With PBE0-D3(BJ)//ωB97X-D3(BJ), we obtain for gas-phase dissociative attachment (e + CF₃CH₂CF₃ → CF₃ + CF₃CH₂⁻) (parent molecule: 1,1,1,3,3,3-hexafluoropropane) (remark: not checked against measurements) a thermochemical threshold energy at 0 K of 2.68 eV. With r²SCAN+rVV10, we obtain for dual cation-doped m-ZrO₂ (P21/c) with Gd on 12.5% and Ge on 6.25% of cation sites and charge-compensating vacancies on 3.12% of O sites (fully relaxed, single Zr₂₆Gd₄Ge₂O₆₂ SQS) a monoclinic angle of 98.0 degrees and a volume per cation site of 35.69 Å³. Calculations on the reaction CH2C(C)O* + O* → CHC(C)O* + OH* on Rh(211) with rev-vdW-DF2 (remark: not checked against measurements) yield a reaction energy (each species adsorbed separately) of -0.01 eV. Calculations on the aqueous cleavage of the Si-N bond of Si(NH2)2F-NHSiH3 (a cluster model of silicon nitride) by HF with H3PO4 (3 further explicit waters, etchant at 1 mol/L, its parts already together, associative path) with LC-ωPBE-D3(BJ)/SMD//B3LYP-D4 (remark: this method missed its lab check; in ωB97M-V/SMD it lies below a neighboring minimum, so is no barrier from that side) yield a Gibbs energy of the second transition state relative to the separated reactants (H transfer, 25 °C) of -59.1 kJ/mol. Calculations on OsF₃ → OsF₂ + F (gas phase) with PBE0-D3(BJ)//ωB97X-D3(BJ) (remark: not checked against measurements) yield a bond dissociation energy at 0 K of 3.72 eV. With r²SCAN-D4//ωB97X-D3(BJ), we obtain for the product complex for the gas-phase ligand-exchange reaction NbBr₅ + Zn(C₂H₅)₂ → Nb(C₂H₅)Br₄ + Zn(C₂H₅)Br (singlet spin state) (remark: not checked against measurements) an enthalpy at 298 K relative to the separated reactants of -104.7 kJ/mol. With optB88-vdW//rev-vdW-DF2, we obtain for adsorbed CO on the Al-terminated (001) surface of θ-CuAl₂ (A = 1.46 nm²) (remark: not checked against measurements; the surface itself rearranges; at best metastable in rev-vdW-DF2; lies above a mixture of thinner and denser layers in rev-vdW-DF2) a mean adsorption energy per adsorbate (negative if bound) (8.2 per nm²) of -0.92 eV and a mean adsorption energy per adsorbate (negative if bound) (13.7 per nm²) of -0.63 eV. With DD-r²SCAN, we obtain for the V_Ge–V_O pair in quartz-type GeO₂ (energetically preferred configuration in each charge state) (remark: the supercell may bias an open shell's anisotropy; not checked against measurements) a slope of the formation energy with tensile biaxial strain in the (001) plane (charge +1, Fermi level at the valence band top) of 110 meV/%, a slope of the formation energy with tensile strain under uniaxial stress along [100] (charge +1, Fermi level at the valence band top, minimum over orientations) of -48 meV/% and a slope of the formation energy with tensile strain under uniaxial stress along [100] (charge +1, Fermi level at the valence band top, maximum over orientations) of 153 meV/%. Calculations on gaseous Rh(hfac)3 (hfac: hexafluoroacetylacetonato) with PBE0-D3(BJ) yield a Rh-O distance (centre to ligand) of 1.987 Å, an intrinsic atomic orbital charge on the central Rh of 1.24 e and a Bader charge on the central Rh of 1.55 e. Calculations on dissociative electron attachment to gas-phase CF₃CH=CHCF₃ giving F⁻ + CF₃CHCHCF₂ (parent molecule: (E)-1,1,1,4,4,4-hexafluoro-2-butene) with PBE0-D3(BJ)//ωB97X-D3(BJ) (remark: not checked against measurements) yield a thermochemical threshold energy at 0 K of 1.33 eV. Calculations on BHF(ads) → BH(ads) + F(ads) on the Mo(321) surface with optB88-vdW//rev-vdW-DF2 (remark: the same calculation in rev-vdW-DF2 missed its lab check) yield an activation barrier from the adsorbed reactant of 0.32 eV. With LAK on r²SCAN geometries, we obtain for an O atom (bonded to 2 Ga and 2 Zn; to 2 Ga and 1 Zn without the defect; 2.60 Å from the defect) at interstitial H (charge -1; as H on metal; nearest metals Zn at 1.6 Å, Zn at 1.9 Å, Ga at 2.2 Å, Ga at 3.0 Å and Ga at 3.1 Å) in non-crystalline Ga-Zn oxide of metal composition Ga:Zn = 1:1 (remark: such values missed their lab check; a learned potential made the glass; usually not the lowest form at this charge) a quadrupole coupling C_Q of ¹⁷O of 2.82 MHz. With RPBE//rev-vdW-DF2, we obtain for the reaction Ir(Me-amd)(CO)2* → Ir(CH3NC(CH2)NCH3)(CO)2* + H* on Si-terminated IrSi(011) (axes b < a < c) (Me-amd: N,N'-dimethylacetamidinate) an activation barrier from the adsorbed reactant of 1.37 eV and an energy of the transition state relative to the gas-phase reactant of -0.06 eV. Calculations on P substituting for Si at the coincidence interface of C54 TiSi2(001) with Ru(0001) (substituting on the most open Si site, one solute atom per 0.79 nm², matched at 1:3 surface cells, rotated by 29.9°, Ru strained by 2% and 1.4%, with a the shortest axis and c the longest) with r2SCAN (remark: not checked against measurements; an idealized interface, with no sites tried inside the Ru) yield a segregation energy from a substitutional site in bulk TiSi2 (negative if bound) of -0.07 eV. Calculations on CoCp(CO)2 adsorbed on bare α-Al2O3(0001) (molecular adsorption, coverage 0.73 nm⁻²) with HSE06-D3//r²SCAN+rVV10 (remark: not checked against measurements) yield an adsorption energy (negative if bound) of -1.68 eV. Calculations on the gas-phase dissociative electron attachment e⁻ + Al(OEt) → Al + OEt⁻ with ωB97M-V//ωB97X-D3(BJ) (remark: not checked against measurements) yield a thermochemical threshold energy at 0 K of 3.49 eV. With DD-RSH-CAM, we obtain for a Sn_Pb center in rhombohedral O6 Pb2 Ti1 Zr1 (R3m) (Wyckoff 3a site, 9-fold coordinated by O, mean neighbour distance 2.77 Å) a distance from the Sn atom to its nearest neighbour, O (charge +2) of 2.01 Å, a displacement of the Sn atom from the lattice site (charge +2) of 0.55 Å, a distance from the Sn atom to its nearest neighbour, O (charge 0) of 2.18 Å and a displacement of the Sn atom from the lattice site (charge 0) of 0.23 Å. With RPBE//rev-vdW-DF2, we obtain for the dissociation of adsorbed HCHO into adsorbed CH₂ and O on Mo/N-terminated β-Mo₂N(001) an activation barrier from the adsorbed reactant of 0.96 eV and an energy of the transition state relative to the gas-phase reactant of -0.41 eV. Calculations on the reaction cyclo[C(CHC)CH(O)CHCHCHCH]* → cyclo[C(CHC)CH(O)CCHCHCH]* + H* on Ru(10-15) with optB88-vdW//rev-vdW-DF2 (remark: the same calculation in rev-vdW-DF2 missed its lab check) yield an activation barrier from the adsorbed reactant of 1.54 eV. With ωB97X-D3(BJ), we obtain for gaseous CF3CH=CHCF3⁺ (doublet, cation of: (E)-1,1,1,4,4,4-hexafluoro-2-butene) a Hirshfeld spin population on each C atom that bears no H of 0.03 and a Hirshfeld spin population on each CH group of 0.42. With ωB97M-V//ωB97X-D3(BJ), we obtain for the gas-phase dissociative ionization e⁻ + Ir(C5Me5)(C2H4) → Ir(C2H4)⁺ + C5Me5 + 2 e⁻ (remark: not checked against measurements) a thermochemical threshold energy at 0 K of 11.48 eV. With r2SCAN, we obtain for the (-122) twin boundary in monoclinic HfO₂ (remark: not checked against measurements) a work of separation of 2.41 J/m². Calculations on a Pt_Si center in c-Si (charge -1, spin 1/2, about C1 symmetry, nucleus: Si with 1 Pt at 2.34 Å and 3 Si at 2.34 to 2.38 Å, 2.34 Å from the atom with the most spin) with r²SCAN on HSE06 geometries (remark: not the lowest state that a search found; the ground state is unsure; rough, as it's sensitive to the k-mesh; the isotropic part lacks core polarization) yield an isotropic ²⁹Si hyperfine coupling a of -113 MHz and an axial ²⁹Si hyperfine coupling b (A∥ = a + 2b) of -18.1 MHz. Calculations on the CF₃⁺ + Sb(CF₃) + 2e⁻ fragmentation channel of gas-phase Sb(CF₃)₂ under electron impact with PBE0-D3(BJ)//ωB97X-D3(BJ) (remark: not checked against measurements) yield a thermochemical threshold energy at 0 K of 11.16 eV. Calculations on an O atom (bonded to 2 In and 1 Zn; 3.86 Å from the defect) at interstitial H (charge -1; as a hydroxyl; nearest metals Zn at 2.5 Å, Zn at 2.6 Å, In at 2.6 Å, In at 2.8 Å and Ga at 2.9 Å) in a-InGaZnO₄ with r2SCAN (remark: not checked against measurements; a learned potential made the glass; metals trap two of the electrons, and in HSE06 such forms are almost never as stable as charge +1; includes a lasting rearrangement of the glass; without the cell's charged background, about 0.2 eV higher per unit of positive charge; with the core hole its sign may differ) yield an initial-state O 1s binding-energy shift (relative to its element's mean in the defect-free film) of -0.96 eV and an initial-state O 1s binding-energy shift (relative to the same atom without the defect) of 0.10 eV. Calculations on one F atom replacing one O atom in amorphous In-Zn oxide (In:Zn atomic ratio 1:5) (relative to half a molecule each of F₂ and O₂, electron chemical potential at the CBM, O site with original nearest neighbours Zn at 1.98, 2.01 Å and In at 2.16, 2.23 Å) with r2SCAN (remark: a learned potential made the glass; not checked against measurements; one site in one model; in a larger cell the conduction band may take its electrons) yield a formation energy (charge -1) of 0.92 eV. With r2SCAN, we obtain for the Mg_Zr–Hᵢ pair in monoclinic ZrO₂ (P2₁/c) (charge -1, C1 symmetry, local vibrational mode: the 2nd highest of 2, a bend or wag of H across its bond to O) a share of the mode's kinetic energy (on the defect's H) of 0.96. Calculations on the reaction PhPO3H2 → C6H6O3P* + H* (by O-H scission, opening one of the surface's Si-O bonds; PhPO3H2 = phenylphosphonic acid) on amorphous SiO₂ with 4.1 OH/nm² (1.45 nm² supercell, gas pressure 10 Pa) with transition-state theory on ωB97M-V//r²SCAN+rVV10 (remark: r2SCAN+rVV10 missed its lab check on sticking probabilities; one patch of a glass that a learned potential made; the slab has a lower form; with estimated vibrations) yield a log10 of the rate constant of the reaction from the adsorbed state in s⁻¹ (250 °C) of 0.0. With RPBE on rev-vdW-DF2 geometries, we obtain for single Y atom on unsupported 1H-phase TaS₂ monolayer with one substitutional O at an upper-face S site (remark: not checked against measurements) a barrier to pass through the sheet from where it lands (from above) of 3.73 eV and a barrier to pass through the sheet from where it lands (from below) of 3.21 eV. Calculations on the dissociative attachment process e + WOCl₄(C₂H₄) → O + WCl₄(C₂H₄)⁻ in the gas phase with ωB97M-V//ωB97X-D3(BJ) (remark: not checked against measurements) yield a thermochemical threshold energy at 0 K of 2.32 eV. With HSE06, we obtain for Feᵢ diffusion in beta-Si₃N₄ (path: the lowest for long-range travel along one line, charge +1) (remark: the supercell may bias an open shell's anisotropy; not checked against measurements) a slope of the migration barrier with tensile biaxial strain in the (001) plane of -44 meV/%, a slope of the migration barrier with tensile strain under uniaxial stress along [100] (minimum over orientations) of -45 meV/% and a slope of the migration barrier with tensile strain under uniaxial stress along [100] (maximum over orientations) of 13 meV/%. With optB88-vdW//r²SCAN+rVV10, we obtain for the reaction O-H* + MoF6 → O-MoF5* + HF on amorphous Si₂N₂O (1.7 NH₂/nm², 3.4 OH/nm², 3.4 NH/nm²) (supercell area of 1.18 nm²) (remark: r2SCAN+rVV10 missed its lab check on barriers; its edge-sharing tetrahedra may be unusually reactive; one patch of a glass that a learned potential made; the slab has a lower form) a transition-state energy (relative to the separated reactants) of -0.41 eV.